Calculated properties

r2SCAN gives Hf2Zr4Pt3Rh3 in Pmmn (2 + 2 superlattice) a mean distance from Pt to its 11 nearest neighbours of 2.956 Å.